First-principles data

| Formula | Space group | Method | Result |
|---|---|---|---|
| AgBaSb | No. 194 | DFT (r2SCAN) | compression modulus 43 GPa |
| In3AgCu2Mg8 | No. 65 | DFT (r2SCAN) | D_calc 4.45 g/cm^3; energy relative to the most stable decomposition products 125 meV/atom; cohesive energy (E_coh) 2.27 eV atom⁻¹; N(EF) 0.32 per eV per atom |
| CdI2-type nickel(IV) oxide | - | perturbation theory (r²SCAN+U) | ε∞ used in AMSET 9.8 |
| Al2BeSiO6 | No. 14 | DFT (r2SCAN) | cell volume per atom 8.5 Å^3/atom |